Relaxed structures from a DFT study of B on Ga's site at the Sb core of the 90° Shockley partial in GaSb (F-43m)

They can include metastable forms and reference structures, such as a clean host or a free molecule. Learned potentials proposed many of the starting structures, and made any amorphous part.

The defect in the dipole's cell (BGa287Sb288, charge -2), relaxed in r2SCAN:
576
Lattice="21.2393 -21.3152 0.0118 23.7565 21.3152 -0.032 0 0 17.3492" pbc="T T T"
Sb 22.119 -18.207 0.019
Ga 24.592 -17.307 0.017
Sb 16.972 -14.64 0.011
Sb 24.488 -14.649 0.012
Ga 19.481 -13.749 0.015
Ga 26.953 -13.712 0.005
Sb 11.876 -11.112 0.019
Sb 19.447 -11.086 0.012
Sb 26.919 -11.071 0.003
Ga 21.957 -10.201 0.008
Sb 29.423 -7.563 -0.006
Sb 21.994 -7.542 0.01
Ga 9.302 -6.623 0.018
Ga 16.982 -6.647 0.004
Ga 24.502 -6.648 0.002
Sb 9.211 -3.957 0.022
Sb 17.109 -3.984 0
Ga 4.146 -3.106 0.022
Ga 19.664 -3.11 0.006
Sb 20.007 -0.461 0.007
Sb 27.441 -0.448 -0.01
Ga 22.521 0.455 -0.007
Sb 22.853 3.103 0.004
Sb 38.347 3.055 0.002
Sb 15.514 3.24 0.003
Ga 33.042 3.848 0.017
Ga 25.384 3.999 0.001
Ga 40.838 4.014 -0.009
Ga 17.994 4.056 0.004
Sb 33.087 6.561 0.003
Sb 18.065 6.689 0.003
Sb 25.501 6.659 0.002
Ga 28.029 7.53 0.004
Ga 35.613 7.5 -0.014
Ga 20.55 7.567 -0.001
Sb 20.571 10.214 -0.001
Sb 28.064 10.198 -0.001
Ga 15.608 11.059 0.013
Ga 23.06 11.106 -0.007
Ga 30.581 11.089 0.006
Sb 15.578 13.693 0.039
Sb 23.021 13.761 -0.011
Sb 30.554 13.761 -0.006
Ga 18.049 14.586 -0.019
Ga 25.514 14.65 -0.011
Sb 25.408 17.308 -0.015
Ga 20.398 18.181 -0.012
Ga 34.364 -3.261 0.071
Sb 3.79 -0.447 0.111
Ga 8.599 0.431 0.083
Ga 1.256 0.451 0.053
Ga 14.945 0.68 0.346
Sb 34.902 -0.69 0.546
Ga 12.657 0.667 1.345
Sb 37.537 -0.635 1.897
Sb 13.23 -3.861 2.007
Sb 11.875 3.159 2.027
Sb 30.624 -11.09 2.145
Ga 33.113 -10.246 2.143
Sb 33.091 -7.615 2.133
Ga 13.173 -6.552 2.097
Ga 37.944 -3.246 2.13
Ga 30.788 -3.136 2.1
Ga 15.861 -3.044 2.148
Sb 31.009 -0.479 2.099
Ga 26.217 0.46 2.145
Ga 29.22 3.917 2.139
Ga 7.028 4.059 2.126
Ga 14.285 4.155 2.137
Ga 9.415 7.599 2.099
Sb 18.386 -18.195 2.181
Ga 20.873 -17.295 2.188
Sb 20.75 -14.641 2.181
Sb 28.189 -14.616 2.156
Ga 15.648 -13.804 2.179
Ga 23.242 -13.754 2.178
Sb 15.649 -11.112 2.172
Sb 23.201 -11.098 2.175
Ga 10.62 -10.172 2.19
Ga 18.174 -10.21 2.182
Ga 25.69 -10.197 2.176
Sb 10.634 -7.471 2.181
Sb 18.215 -7.535 2.19
Sb 25.717 -7.547 2.173
Ga 35.575 -6.799 2.241
Ga 20.745 -6.657 2.18
Ga 28.211 -6.663 2.161
Sb 5.454 -3.97 2.2
Sb 20.887 -3.996 2.183
Sb 28.297 -4.011 2.165
Ga 23.426 -3.099 2.156
Ga 7.963 -3.022 2.236
Sb 16.408 -0.426 2.249
Sb 23.686 -0.444 2.184
Ga 18.902 0.444 2.209
Ga 42.536 0.47 2.157
Sb 34.269 2.981 2.246
Sb 4.594 3.102 2.176
Sb 19.147 3.1 2.176
Sb 26.629 3.098 2.166
Ga 36.919 3.842 2.155
Ga 21.645 4 2.177
Sb 29.298 6.605 2.158
Sb 36.876 6.556 2.151
Sb 21.761 6.657 2.17
Sb 14.348 6.766 2.169
Ga 31.839 7.483 2.183
Ga 16.846 7.565 2.172
Ga 24.263 7.557 2.169
Sb 16.851 10.196 2.177
Sb 24.303 10.217 2.167
Sb 31.867 10.185 2.17
Ga 19.328 11.092 2.169
Ga 26.81 11.107 2.166
Sb 19.285 13.737 2.164
Sb 26.787 13.772 2.163
Ga 21.761 14.634 2.16
Ga 29.294 14.679 2.167
Sb 21.65 17.285 2.153
Ga 24.119 18.189 2.154
Sb 23.794 20.85 2.17
Sb 35.492 -4.175 2.274
Ga 5.09 0.458 2.264
Sb 7.681 -0.356 2.424
Ga 33.485 0.412 2.487
Sb 12.67 -0.377 3.877
Ga 12.084 -2.974 4.232
Sb 41.232 -0.465 4.245
Ga 38.655 0.434 4.181
Ga 10.67 4.114 4.226
Sb 16.964 -14.658 4.344
Sb 24.478 -14.656 4.348
Ga 19.475 -13.766 4.347
Ga 26.955 -13.764 4.341
Sb 19.444 -11.103 4.345
Sb 26.904 -11.119 4.34
Ga 14.392 -10.164 4.331
Ga 21.952 -10.216 4.344
Ga 29.385 -10.245 4.322
Sb 21.99 -7.557 4.344
Sb 29.378 -7.615 4.33
Sb 14.412 -7.467 4.306
Ga 31.875 -6.83 4.323
Ga 24.493 -6.657 4.341
Sb 31.855 -4.219 4.281
Sb 39.171 -4.056 4.331
Sb 24.611 -4.002 4.34
Ga 27.113 -3.104 4.335
Sb 27.372 -0.452 4.331
Ga 29.876 0.415 4.283
Ga 1.245 0.455 4.349
Sb 15.432 3.109 4.285
Sb 22.866 3.102 4.343
Sb 38.31 3.082 4.31
Sb 8.204 3.231 4.329
Ga 17.924 3.981 4.339
Ga 25.396 4.004 4.334
Ga 40.831 3.994 4.308
Sb 18.035 6.634 4.338
Sb 10.653 6.743 4.253
Sb 25.514 6.668 4.334
Ga 20.524 7.534 4.339
Ga 28.046 7.541 4.322
Ga 35.624 7.498 4.331
Ga 13.121 7.622 4.331
Sb 13.105 10.247 4.328
Sb 20.555 10.188 4.336
Sb 28.091 10.219 4.326
Ga 15.612 11.041 4.349
Ga 23.044 11.09 4.336
Ga 30.612 11.136 4.328
Sb 23.006 13.747 4.332
Sb 30.621 13.827 4.326
Ga 18.039 14.613 4.333
Ga 25.499 14.634 4.33
Sb 25.381 17.292 4.327
Ga 20.378 18.195 4.303
Sb 22.123 -18.206 4.357
Ga 24.598 -17.306 4.357
Sb 11.88 -11.114 4.352
Ga 16.96 -6.609 4.357
Ga 9.389 -6.503 4.359
Sb 17.055 -3.936 4.367
Sb 9.416 -3.791 4.363
Ga 4.11 -3.119 4.357
Ga 19.635 -3.089 4.351
Sb 3.757 -0.459 4.363
Sb 19.97 -0.44 4.44
Ga 15.154 0.435 4.4
Ga 22.511 0.452 4.386
Sb 30.431 3.041 4.36
Ga 33.054 3.878 4.428
Sb 33.088 6.58 4.385
Sb 15.591 13.665 4.372
Ga 34.276 -3.301 4.473
Ga 8.795 0.665 4.696
Sb 33.787 -0.703 4.937
Ga 11.076 0.656 5.7
Sb 31.191 -0.671 6.295
Sb 37.683 -0.492 6.425
Sb 11.818 3.148 6.375
Ga 9.424 7.582 6.443
Sb 18.347 -18.211 6.519
Ga 20.845 -17.315 6.522
Sb 20.733 -14.656 6.521
Sb 28.186 -14.61 6.525
Ga 15.699 -13.75 6.513
Ga 23.229 -13.769 6.519
Sb 15.673 -11.077 6.497
Sb 23.187 -11.112 6.517
Sb 30.627 -11.098 6.488
Ga 10.624 -10.174 6.522
Ga 18.194 -10.198 6.513
Ga 25.677 -10.217 6.507
Ga 33.112 -10.234 6.519
Sb 25.698 -7.568 6.512
Sb 33.097 -7.611 6.525
Sb 10.636 -7.475 6.524
Sb 18.233 -7.535 6.509
Ga 35.59 -6.802 6.548
Ga 20.758 -6.658 6.514
Ga 28.192 -6.704 6.505
Ga 13.172 -6.555 6.497
Sb 28.256 -4.061 6.508
Sb 5.429 -4.008 6.512
Sb 20.885 -4.001 6.512
Sb 13.225 -3.862 6.488
Ga 30.748 -3.268 6.479
Ga 37.934 -3.156 6.494
Ga 7.923 -3.052 6.51
Ga 23.412 -3.1 6.516
Sb 23.746 -0.452 6.532
Ga 42.456 0.444 6.45
Ga 26.256 0.47 6.521
Sb 4.593 3.114 6.516
Sb 19.125 3.09 6.515
Sb 26.619 3.114 6.513
Ga 14.298 4.026 6.467
Ga 21.639 3.984 6.51
Ga 29.176 3.989 6.503
Ga 37.032 3.974 6.52
Ga 7.039 4.07 6.525
Sb 21.757 6.647 6.508
Sb 36.948 6.647 6.497
Sb 14.318 6.679 6.488
Sb 29.283 6.656 6.507
Ga 16.815 7.524 6.503
Ga 24.264 7.542 6.505
Ga 31.819 7.54 6.523
Sb 16.838 10.162 6.513
Sb 24.3 10.202 6.502
Sb 31.859 10.222 6.506
Ga 19.314 11.075 6.5
Ga 26.812 11.079 6.5
Sb 19.28 13.723 6.496
Sb 26.777 13.745 6.495
Ga 21.749 14.647 6.494
Ga 29.28 14.647 6.49
Sb 21.626 17.304 6.488
Ga 24.104 18.203 6.49
Sb 23.781 20.866 6.479
Sb 35.542 -4.179 6.59
Ga 15.823 -3.005 6.564
Sb 7.341 -0.434 6.616
Ga 18.671 0.449 6.602
Ga 4.862 0.452 6.563
Sb 34.512 3.051 6.587
Sb 16.068 -0.343 6.75
Ga 35.226 0.467 6.791
Sb 11.072 -0.41 8.208
Sb 14.449 -7.516 8.644
Ga 11.713 -3.004 8.556
Sb 27.552 -0.455 8.62
Ga 30.146 0.43 8.601
Sb 30.479 3.077 8.644
Ga 10.683 4.096 8.563
Sb 10.643 6.723 8.612
Sb 22.114 -18.21 8.692
Ga 24.588 -17.31 8.691
Sb 24.484 -14.653 8.688
Sb 16.966 -14.649 8.689
Ga 19.474 -13.756 8.693
Ga 26.949 -13.717 8.681
Sb 11.884 -11.102 8.695
Sb 19.443 -11.09 8.689
Sb 26.915 -11.077 8.679
Ga 14.407 -10.196 8.672
Ga 21.953 -10.205 8.688
Ga 29.404 -10.204 8.657
Sb 29.419 -7.564 8.676
Sb 21.99 -7.545 8.69
Ga 24.5 -6.652 8.688
Ga 31.908 -6.699 8.698
Ga 9.304 -6.624 8.694
Ga 16.989 -6.644 8.683
Sb 31.932 -4.063 8.727
Sb 39.161 -4.069 8.667
Sb 9.214 -3.958 8.696
Sb 17.12 -3.982 8.681
Sb 24.625 -3.992 8.69
Ga 4.141 -3.106 8.692
Ga 19.679 -3.107 8.696
Ga 27.138 -3.095 8.684
Sb 20.021 -0.459 8.692
Sb 41.334 -0.467 8.66
Ga 1.235 0.447 8.711
Ga 22.542 0.449 8.69
Ga 38.805 0.379 8.658
Sb 38.33 3.038 8.678
Sb 8.267 3.111 8.664
Sb 22.861 3.099 8.685
Sb 15.512 3.243 8.676
Ga 33.077 3.915 8.705
Ga 25.391 3.998 8.688
Ga 40.822 4 8.67
Ga 17.993 4.059 8.68
Sb 33.097 6.606 8.675
Sb 18.062 6.692 8.678
Sb 25.504 6.658 8.681
Ga 28.036 7.518 8.693
Ga 35.631 7.514 8.668
Ga 13.121 7.589 8.658
Ga 20.547 7.571 8.673
Sb 13.105 10.22 8.675
Sb 20.568 10.218 8.672
Sb 28.068 10.19 8.68
Ga 15.607 11.034 8.68
Ga 23.057 11.11 8.667
Ga 30.582 11.089 8.683
Sb 15.583 13.659 8.699
Sb 23.016 13.765 8.662
Sb 30.555 13.761 8.669
Ga 18.035 14.605 8.659
Ga 25.511 14.65 8.661
Sb 25.402 17.309 8.653
Ga 20.371 18.187 8.665
Ga 34.429 -3.277 8.797
Sb 3.777 -0.448 8.775
Ga 8.601 0.431 8.757
Ga 14.941 0.682 9.022
Sb 34.885 -0.687 9.137
Ga 12.655 0.668 10.021
Sb 13.23 -3.861 10.681
Sb 37.475 -0.633 10.733
Sb 11.874 3.16 10.702
Sb 28.187 -14.616 10.834
Sb 15.653 -11.11 10.85
Sb 30.619 -11.087 10.825
Ga 28.222 -6.655 10.849
Ga 13.174 -6.551 10.773
Ga 15.861 -3.043 10.823
Ga 26.33 0.445 10.829
Ga 42.527 0.463 10.819
Sb 4.592 3.102 10.849
Sb 26.651 3.094 10.845
Ga 36.925 3.838 10.839
Ga 7.027 4.06 10.801
Ga 14.284 4.157 10.81
Sb 36.883 6.554 10.833
Sb 21.761 6.659 10.842
Sb 14.348 6.767 10.843
Ga 9.413 7.601 10.776
Ga 16.845 7.568 10.849
Ga 24.263 7.558 10.845
Sb 24.302 10.218 10.839
Sb 31.868 10.189 10.848
Ga 19.324 11.098 10.84
Ga 26.811 11.107 10.84
Sb 19.28 13.744 10.836
Sb 26.785 13.772 10.835
Ga 21.756 14.639 10.832
Ga 29.293 14.678 10.841
Sb 21.643 17.289 10.822
Ga 24.113 18.19 10.821
Sb 23.787 20.851 10.832
Sb 18.378 -18.2 10.858
Ga 20.865 -17.296 10.862
Sb 20.75 -14.642 10.857
Ga 15.651 -13.802 10.859
Ga 23.242 -13.752 10.854
Sb 23.205 -11.096 10.852
Ga 10.623 -10.172 10.869
Ga 18.177 -10.207 10.861
Ga 25.694 -10.192 10.853
Ga 33.101 -10.23 10.859
Sb 33.077 -7.597 10.886
Sb 10.635 -7.471 10.857
Sb 18.221 -7.532 10.869
Sb 25.727 -7.542 10.855
Ga 35.584 -6.854 10.894
Ga 20.753 -6.653 10.864
Sb 5.452 -3.971 10.87
Sb 20.904 -3.991 10.88
Sb 28.322 -4.003 10.856
Ga 37.923 -3.242 10.856
Ga 23.448 -3.094 10.882
Ga 7.961 -3.022 10.908
Sb 31.085 -0.488 10.877
Sb 16.408 -0.426 10.921
Sb 23.762 -0.444 10.858
Ga 18.9 0.447 10.884
Ga 5.084 0.457 10.93
Sb 34.274 3.006 10.905
Sb 19.147 3.104 10.85
Ga 29.241 3.901 10.882
Ga 21.645 4.002 10.851
Sb 29.309 6.595 10.854
Ga 31.845 7.489 10.871
Sb 16.85 10.198 10.855
Sb 35.507 -4.255 10.976
Ga 30.821 -3.137 10.953
Sb 7.676 -0.357 11.094
Ga 33.54 0.431 11.077
Sb 12.666 -0.378 12.55
Ga 12.079 -2.975 12.904
Ga 38.746 0.407 12.887
Ga 10.669 4.114 12.901
Sb 10.654 6.743 12.927
Sb 22.125 -18.201 13.029
Ga 24.6 -17.299 13.03
Sb 16.97 -14.658 13.021
Sb 24.486 -14.646 13.023
Ga 19.478 -13.76 13.024
Ga 26.962 -13.747 13.017
Sb 11.882 -11.118 13.03
Sb 19.453 -11.097 13.022
Sb 26.921 -11.097 13.017
Ga 14.391 -10.164 13.007
Ga 21.962 -10.206 13.022
Ga 29.401 -10.21 13.001
Sb 29.412 -7.573 13.019
Sb 14.412 -7.468 12.981
Sb 22.008 -7.547 13.024
Ga 16.959 -6.607 13.032
Ga 24.514 -6.642 13.027
Ga 9.387 -6.504 13.033
Sb 39.197 -4.051 13.024
Sb 24.691 -3.991 13.049
Sb 17.052 -3.934 13.043
Sb 9.412 -3.791 13.036
Ga 4.109 -3.119 13.027
Ga 19.631 -3.086 13.03
Sb 34.895 -0.69 13.001
Sb 3.758 -0.458 13.031
Sb 41.31 -0.456 12.96
Sb 27.477 -0.449 13.031
Ga 1.248 0.458 13.011
Ga 22.532 0.453 13.042
Sb 15.432 3.106 12.954
Sb 22.869 3.104 13.014
Sb 38.313 3.058 12.995
Sb 8.203 3.231 13.003
Ga 17.921 3.986 13.012
Ga 25.402 3.997 13.011
Ga 40.819 3.993 12.986
Sb 18.034 6.64 13.014
Sb 25.517 6.663 13.006
Ga 20.523 7.536 13.01
Ga 28.047 7.542 13.005
Ga 35.626 7.492 13.011
Ga 13.126 7.614 13.009
Sb 13.117 10.236 13.012
Sb 20.555 10.189 13.004
Sb 28.09 10.22 13.002
Ga 15.619 11.049 13.033
Ga 23.044 11.092 13.008
Ga 30.612 11.135 13.008
Sb 23.006 13.748 13.002
Sb 30.619 13.826 13.001
Ga 18.045 14.62 13.013
Ga 25.498 14.638 13.001
Sb 25.381 17.294 12.994
Ga 20.402 18.205 12.986
Ga 31.877 -6.666 13.063
Ga 34.32 -3.237 13.131
Ga 27.22 -3.092 13.071
Sb 19.983 -0.438 13.103
Ga 15.151 0.433 13.07
Sb 30.465 2.969 13.084
Ga 33.053 3.865 13.108
Sb 33.093 6.57 13.063
Sb 15.595 13.672 13.055
Ga 30.048 0.287 13.197
Sb 31.812 -4.018 13.272
Ga 8.791 0.664 13.369
Ga 11.072 0.655 14.374
Sb 11.817 3.146 15.049
Sb 37.711 -0.471 15.137
Ga 42.535 0.457 15.133
Ga 14.301 4.014 15.14
Ga 9.428 7.587 15.116
Sb 18.36 -18.204 15.193
Ga 20.855 -17.303 15.197
Sb 20.748 -14.642 15.196
Sb 28.189 -14.606 15.199
Ga 15.69 -13.759 15.185
Ga 23.244 -13.748 15.194
Sb 15.671 -11.083 15.171
Sb 23.214 -11.086 15.192
Sb 30.634 -11.092 15.162
Ga 10.621 -10.177 15.197
Ga 18.192 -10.2 15.186
Ga 25.707 -10.17 15.182
Ga 33.118 -10.229 15.189
Sb 33.11 -7.605 15.196
Sb 10.633 -7.477 15.199
Sb 18.232 -7.536 15.182
Sb 25.759 -7.511 15.19
Ga 35.595 -6.767 15.229
Ga 20.758 -6.657 15.186
Ga 13.168 -6.556 15.17
Ga 28.259 -6.592 15.184
Sb 5.427 -4.006 15.186
Sb 20.891 -4 15.182
Sb 13.218 -3.863 15.161
Sb 28.571 -3.937 15.201
B 30.781 -3.168 15.201
Ga 7.921 -3.051 15.184
Ga 23.422 -3.101 15.185
Ga 37.974 -3.127 15.183
Ga 15.813 -3.004 15.235
Sb 31.363 -0.905 15.189
Sb 23.741 -0.451 15.194
Ga 4.859 0.453 15.237
Ga 26.252 0.46 15.178
Sb 4.594 3.116 15.189
Sb 19.123 3.091 15.185
Sb 26.623 3.106 15.186
Ga 37.012 3.943 15.188
Ga 21.636 3.986 15.178
Ga 29.188 3.975 15.186
Ga 7.039 4.073 15.199
Sb 21.756 6.648 15.178
Sb 29.284 6.645 15.183
Sb 36.94 6.625 15.177
Sb 14.326 6.664 15.159
Ga 16.815 7.53 15.182
Ga 24.263 7.541 15.175
Ga 31.821 7.524 15.201
Sb 16.84 10.17 15.197
Sb 24.3 10.202 15.173
Sb 31.859 10.211 15.184
Ga 19.322 11.068 15.174
Ga 26.808 11.086 15.172
Sb 19.29 13.713 15.166
Sb 26.774 13.75 15.167
Ga 21.758 14.643 15.171
Ga 29.279 14.649 15.165
Sb 21.648 17.298 15.161
Ga 24.121 18.202 15.167
Sb 23.833 20.869 15.166
Sb 35.575 -4.143 15.255
Sb 7.338 -0.434 15.291
Ga 18.672 0.45 15.263
Sb 34.491 3.001 15.255
Sb 16.067 -0.343 15.418
Ga 35.119 0.377 15.397
Sb 11.071 -0.41 16.883
Sb 31.829 -3.986 17.146
Ga 30.012 0.295 17.126
Ga 11.711 -3.004 17.231
Ga 10.684 4.094 17.237
Ga 14.399 -10.202 17.343
Ga 29.409 -10.203 17.33
Sb 14.444 -7.521 17.317
Ga 31.89 -6.646 17.323
Sb 39.199 -4.092 17.324
Sb 24.664 -3.995 17.335
Ga 27.189 -3.091 17.308
Sb 41.405 -0.468 17.329
Ga 38.923 0.43 17.266
Sb 30.449 2.971 17.299
Sb 8.267 3.111 17.337
Sb 10.646 6.721 17.284
Ga 13.129 7.572 17.324
Sb 13.121 10.2 17.328
